DFT results

Task: estimate the r²SCAN result for an In atom (neighbours O at 2.11, 2.11, 2.12, 2.24 and 2.39 Å; nearest metal Ga at 2.87 Å; 4.89 Å from the defect) at an O vacancy holding one H (charge 0; as H on metal; the missing O was bonded to 1 In, 1 Ga and 1 Zn; nearest metals In at 1.5 Å, Ga at 1.8 Å, Zn at 2.2 Å, Zn at 3.4 Å and Zn at 3.5 Å) in low-density amorphous structure of InGaZnO4 at 5.24 grams per cubic centimetre (remark: not checked against measurements; a learned potential made the glass; this method's Ga and In couplings were 30 to 70% too small in two measured radicals; the isotropic part lacks core polarization; this form is never the stable one in HSE06).
Answer: isotropic hyperfine constant A_iso of ¹¹⁵In 214 MHz, ¹¹⁵In hyperfine coupling tensor principal component (smallest in magnitude) 211 MHz, ¹¹⁵In A-tensor principal value (middle by absolute value) 211 MHz and ¹¹⁵In hyperfine coupling tensor principal component (largest in magnitude) 220 MHz

Q: What does r2SCAN on HSE06 geometries give for a magnesium–vacancy defect pair (MgB–VN) in cubic BN in F-43m, #216 (charge +1, spin 1/2, about C3v symmetry, nucleus: N with 4 B at 1.49 to 1.61 Å, 1.49 Å from the atom with the most spin, mean of 6 alike) (remark: in a test radical the isotropic part was over 25% off the all-electron value)?
A: The isotropic ¹⁴N hfcc is 1.93 MHz and the dipolar hyperfine coupling T of ¹⁴N (A∥ = A_iso + 2T) is 1.36 MHz.

Q: What does r2SCAN ΔSCF give for a Ga atom (with a share of the trapped electrons; neighbours O at 1.86, 1.90 and 1.94 Å; nearest metal Ga at 2.49 Å; 3.08 Å from the defect) at interstitial H (charge -1; as a hydroxyl; nearest metals Ga at 2.5 Å, Zn at 2.6 Å, Zn at 2.8 Å, Zn at 2.8 Å and Ga at 3.1 Å) in amorphous ternary oxide containing gallium and zinc in a mole ratio of 1 to 1 (remark: not checked against measurements; a learned potential made the glass; metals trap two of the electrons; includes a lasting rearrangement of the glass; without the cell's charged background, about 0.2 eV higher per unit of positive charge)?
A: The Ga 2p XPS binding energy shift vs. the mean over Ga atoms in the defect-free film is -0.37 eV.

Q: What does PBEsol on HSE06 geometries give for Y on Al's site next to a vacancy of N in wurtzite AlN in P63mc (charge -1, spin 1, about Cs symmetry, nucleus: N with 4 Al at 1.86 to 1.95 Å, 3.65 Å from the atom with the most spin, mean of 2 alike) (remark: the ground state is unsure)?
A: The isotropic ¹⁴N hfcc is 11.8 MHz, the dipolar hyperfine coupling T of ¹⁴N (A∥ = A_iso + 2T) is 1.21 MHz, the ¹⁴N nuclear quadrupole coupling constant is 0.15 MHz and the Voronoi atomic spin population ρ is 0.059 electrons.

Task: estimate the r2SCAN+rVV10 result for a 4-atom Nb cluster on bare rutile TiO2(110) (unreacted with the surface) (remark: this method missed its lab check; rests on an intact structure that is metastable against reacting with the surface; depends on the slab's thickness).
Answer: ΔE(upright or heaped − flat-lying) 2.25 eV

Q: What does HSE give for a vacancy on the magnesium sublattice (VMg) in B1 MgO (N↑ − N↓ equivalent to 2 μB at q = 0 and 1 μB at q = -1) (remark: such values missed their lab check)?
A: The ħω_eff, charge state q = 0, along the 0/-1 configuration coordinate is 51 meV, the E(q = -1, Req of q = 0) − E(q = -1, Req of q = -1) is 1.19 eV, the Huang–Rhys factor for lattice relaxation after the charge-state change 0 → -1, evaluated in charge state -1 is 17 and the ħω_eff, charge state q = -1, along the 0/-1 configuration coordinate is 63 meV.

Task: estimate the r²SCAN result for C diffusion along the coincidence interface of Cu(111) with O-terminated α-quartz SiO2(0001) (matched at 4:1 surface cells, rotated by 0°, SiO2 strained by 2.8% and 2.8%) (remark: this method missed its lab check; an idealized interface).
Answer: relative stability of substitutional C (energy above the lowest-energy C state there) 0.00 eV and relative stability of the C interstitial (energy above the lowest-energy C state there) 0.25 eV

Q: What does HSE06-D3(BJ)//r2SCAN+rVV10 give for the etch step *OH + *OH → *O + H2O(g) (H2O forming from OH and a neighbouring OH; once the site has reacted with 2 HBr) on unpassivated hexagonal La2O3(0001) (1.20 nm² surface cell) (remark: not checked against measurements; the initial surface may have a lower form)?
A: The kinetic barrier is 1.12 eV.

Task: estimate the r²SCAN result for an In atom (with a share of the trapped electrons; neighbours O at 2.13, 2.18, 2.19, 2.28 and 2.36 Å; nearest metal In at 2.92 Å; 2.16 Å from the defect) at an O vacancy (charge 0; the missing O was bonded to 4 In; nearest metals In at 1.9 Å, In at 2.2 Å, In at 2.3 Å, In at 2.7 Å and In at 3.9 Å) in amorphous In-Ga-Zn oxide (In:Ga:Zn = 4:1:1) (remark: such values missed their lab check, which had only other elements; a learned potential made the glass).
Answer: indium-115 quadrupolar coupling C_Q 203 MHz and EFG tensor asymmetry 0.49

Q: What does rev-vdW-DF2//r2SCAN+rVV10 give for the removal of one surface atom as SiF4(g) on Si0.5Ge0.5(100) p(2×2) buckled-dimer surface with 13.1 F atoms nm⁻² adsorbed on the initially clean surface (1.23 nm² surface cell) (remark: not checked against measurements; a rebuilt layer, which a real surface needn't reach; an upper bound; one random arrangement of the alloy)?
A: The lowest-energy removal cost among the sites examined, any ligands taken off the surface is 1.76 eV.

Task: estimate the rev-vdW-DF2 result for atomic Br adsorbed on Al-terminated D023-ZrAl3(110).
Answer: nearest-neighbour Br_ads–Al_surf distance 2.55 Å

Q: What does LAK ΔSCF on r2SCAN geometries give for an O atom (of a hydroxyl; neighbours In at 2.11 Å (which has 5 O), In at 2.28 Å (5 O), In at 2.36 Å (5 O); H at 1.009 Å; 1.01 Å from the defect) at an O vacancy holding two H (charge +2; as one H on metal and a hydroxyl; the missing O was bonded to 3 In; nearest metals In at 1.9 Å, In at 2.3 Å, In at 2.7 Å, Zn at 3.3 Å and Zn at 3.4 Å) in amorphous ternary oxide containing indium and zinc in a mole ratio of 1 to 1 (remark: a learned potential made the glass; includes a lasting rearrangement of the glass; without the cell's charged background, about 0.2 eV higher per unit of positive charge)?
A: The O 1s XPS binding energy shift vs. the mean over O atoms in the defect-free film is 1.74 eV.

Task: estimate the r²SCAN result for titanium-site molybdenum (MoTi) in tetragonal TiSrO3 (in the q = +2 charge state).
Answer: O Bader charge (mean of 6 atoms, 1.9 Å from defect centre) -1.23 e, Sr Bader charge (mean of 8 atoms, 3.4 Å from defect centre) 1.64 e, Bader charge of one Ti atom 4.0 Å from the defect center 2.30 e, O Bader charge (mean of 2 atoms, 4.3 Å from defect centre) -1.29 e and Bader charge of one Ti atom 5.5 Å from the defect center 2.30 e

Q: What does ωB97X-D3(BJ) give for the gas-phase protolysis SiH(N(CH3)2)3 + HBr → SiBr(N(CH3)2)3 + H2?
A: The reaction entropy ΔSr (298 K, 1 bar) is -20.3 J/(mol K) and the reaction zero-point energy change ΔE_ZPE is -7.0 kJ mol⁻¹.

Task: estimate the r2SCAN+rVV10//rev-vdW-DF2 result for the elementary step CCCH2O* + * → CCCHO* + H* on Ir(100) (remark: not checked against measurements).
Answer: reaction energy with each species adsorbed separately -0.47 eV

Task: estimate the DD-r2SCAN result for a vacancy on the antimony sublattice (VSb) in GaSb-I (N↑ − N↓ equivalent to 1 μB at q = 0 and 0 μB at q = -1) (remark: one charge is never the lowest (negative U); the same atoms are lower as another defect).
Answer: acceptor ionization energy (0/1-) 0.36 eV and acceptor level (0/1-) below Ec 0.34 eV

Q: What does RPBE//rev-vdW-DF2 give for SiCl(ads) on Rh(100) (surface cell area 1.16 nm²) (remark: lies above a mixture of thinner and denser layers in rev-vdW-DF2)?
A: The adlayer formation energy per adsorbate at 3.4 nm⁻², from SiH4(g), HCl(g) and H2(g) is -3.01 eV and the adlayer formation energy per adsorbate at 5.2 nm⁻², from SiH4(g), HCl(g) and H2(g) is -3.00 eV.

Q: What does r2SCAN+rVV10 give for Li+Ga co-substituted ZnO in the zinc blende structure (cation site fractions: Li 16.7%, Ga 16.7%) (relaxed lattice parameters and positions (zero stress), one Zn32Li8Ga8O48 SQS, no configurational averaging)?
A: The effective coordination of O atoms is 3.9 and the mean bond distance of O to its bonded neighbours is 1.937 Å.

Task: estimate the GGA-PBEsol result for the band of the Si-O stretch of OH bonded to Si (one mode per cell) at the reacting site after the step O-H* + Ru(EtCp)(dmpd) → O-Ru(EtCp)* + Hdmpd (dmpd = 2,4-dimethylpentadienyl) on α-cristobalite SiO2(101) with 4.9 single silanols per nm² (1.6 nm² cell) (remark: not checked against measurements; the product may have lower forms; rough, from few k-points).
Answer: IR intensity per cell summed over both in-plane directions 240 km/mol

Task: estimate the HISS result for H interstitial near the a-SiO2/β-Ga2O3(-201) interface (1.6 Å from interface 2 in a-SiO2, bonded to 1 O for q = +1 and to 1 Ga for q = -1) (remark: one site in one model; one charge is only metastable; the H stays a proton, with its electrons on the stack's own atoms; its depth differs with its charge; the same calculation in HSE06 missed its lab check).
Answer: defect transition energy (+1/0) measured upward from the top of the β-Ga2O3 valence band 7.06 eV

Task: estimate the B3LYP-D4/C-PCM with no outer waters result for aqueous [Ce(C4H5O6)(H2O)6]³⁺ (dodecahedral, singlet, ligand bound by 1 alcohol O and 1 carboxyl O, protonated at alcohol O and carboxyl O ×2; ligand, in any protonation state: L-tartrate).
Answer: bond length r(O-H) at the H bearing the most positive charge 0.972 Å, ZPE 651.3 kJ mol⁻¹ and coordination number of Ce 8

Q: What does HSE give for interstitial N near the a-HfO2/a-In3GaZn2O8 interface (0.6 Å into the amorphous In3GaZn2O8 from interface 2, bonded to 2 O at charge +3, bonded to 2 Hf + 1 In + 1 O at charge -1) (remark: one site in one model; this method missed its lab check)?
A: The isotropic part of the 14N hyperfine tensor at the atom with the largest spin, charge state 0 is 33.7 MHz.

Task: estimate the TASK on r2SCAN+rVV10 geometries result for a short-circuited TiN(001)/PbZr0.5Ti0.5O3(001)/TiN(001) heterostructure with PbZr0.5Ti0.5O3 in the tetragonal P4mm phase (17 cation planes thick, ending in (Zr,Ti)O2, ordered alloy, rock-salt TiN strained to fit the film, abrupt single-domain model) (remark: not checked against measurements; the electrode is strained by up to 5.5%; carriers spilled into the film in r2SCAN+rVV10, so barriers and fields reflect a pinned band edge, not the interface).
Answer: out-of-plane E-field in the film (negative if depolarizing) -2.0 MV/cm

Q: What does transition-state theory on HSE06-D3(BJ)//r2SCAN+rVV10 with a ωB97M-V cluster correction give for the reaction O-H* + InMe3 → O-InMe2* + CH4 (first ligand exchange) on OH/NH-terminated β-Si3N4(0001) (6.0 and 6.0 nm⁻², respectively) (1.50 nm² supercell) (remark: r2SCAN+rVV10 missed its lab check on barriers)?
A: The base-10 logarithm of the forward reaction rate constant (s⁻¹) from the adsorbed complex at 300 °C is 7.5 and the base-10 logarithm of the forward reaction rate constant (s⁻¹) from the adsorbed complex at 400 °C is 8.4.

Q: What does r²SCAN give for F diffusion along the coincidence interface of Rh(111) with N-terminated WC-type TaN(0001) (matched at 16:13 surface cells, rotated by 13.9°, TaN strained by 1.5% and 1.5%) (remark: this method missed its lab check; an idealized interface; some host atoms leave their sites in the lowest form; the defect probably lies lower away from the interface)?
A: The ΔE for moving the solute from its most stable bulk Rh site to the segregation site (negative = downhill) is -1.90 eV.

Task: estimate the HSE06 at r2SCAN's lattice result for a silicon–hydrogen defect pair (Si(In)–H(i)) in CuAu-type In0.5Ga0.5As (ordered model with (001) planes alternately In and Ga (mostly random in practice), defect charge 0, symmetry Cs).
Answer: bond length r(H–Si) at the defect centre (64-site cell, one-point Brillouin-zone sampling) 1.522 Å

Q: What does RPBE on r2SCAN geometries give for titanium on an iridium site at an antiphase domain boundary lying on (110) in cubic AlIr in Pm-3m, #221 (displacement vector 1/2[1-11], after lateral displacement from the ideal structure) (remark: not checked against measurements; the reference site may not be converged; the guest's magnetic state differs between sites)?
A: The E_seg at the site nearest the fault plane, negative for binding is -0.791 eV.

Q: What does r2SCAN+rVV10 give for the reaction Si3H8(g) → Si2H5* + SiH3* (dissociative adsorption) at two top atoms that face each other across a trough (bare Si and bare Si) on otherwise H-terminated Si(110) (1.25 nm² surface cell)?
A: The Si-Si distance at the transition state (a bond that the reaction forms, shorter of two) is 2.65 Å, the Si-Si distance at the transition state (a bond that the reaction forms, longer of two) is 3.13 Å, the R(Si-Si) in the transition-state geometry, bond broken is 2.40 Å and the νi(TS), lower bound is 107 cm-1.

Q: What does ωB97M-V//ωB97X-D3(BJ) give for the gas-phase dissociative ionization e⁻ + MnCp(CO)(CNMe) → MnCp(CO) + CNMe⁺ + 2 e⁻ (CNMe: methyl isocyanide) (remark: not checked against measurements; a ground state's spin is unsure)?
A: The thermodynamic threshold energy at 0 K is 12.47 eV.

Q: What does DFT-LDA give for a perovskite BaTiO3 supercell of 8 formula units with 2 Ba replaced by Nd and another 1 Ba removed (minimum-energy configuration among those sampled, fully optimized, P4mm symmetry, a ≤ b ≤ c in pseudocubic notation) (remark: the same calculation in r2SCAN+rVV10 missed its lab check; the cell is polar, so this may be a frozen ferroelectric's response)?
A: The soft-mode frequency (E ∥ a) is 57 cm-1, the wavenumber of the soft transverse optical phonon polarised along b is 57 cm-1, the polar soft-mode frequency ωSM along c is 72 cm-1, the soft-mode fraction of the ionic dielectric constant along a is 0.72, the soft-mode fraction of the ionic dielectric constant along b is 0.72 and the Δε_soft/ε_ion along c is 0.27.

Q: What does RPBE on rescaled rev-vdW-DF2 geometries give for N diffusion toward the bulk at the Si-terminated NbSi2(10-12) surface (9.8 N/nm² adlayer (10/cell), weakest-bound atom, subsurface ≤ 2.15 Å deep → 2.15–4.3 Å deep, most stable site of each range, rest on the surface) (remark: not checked against measurements; the layer reconstructs the surface, and other reconstructions may be lower)?
A: The overall activation barrier Ea (not ZPE-corrected) is 1.87 eV.

Q: What does r²SCAN give for Pt migration by the interstitial mechanism in ZrB2 in P6/mmm?
A: The local magnetic moment on Pt in the most stable configuration is 0 μ_B, the ΔV_rel (ground state) is 29.6 Å³, the minimum Pt-B distance in the ground state is 2.07 Å and the minimum Pt-Zr distance in the ground state is 2.67 Å.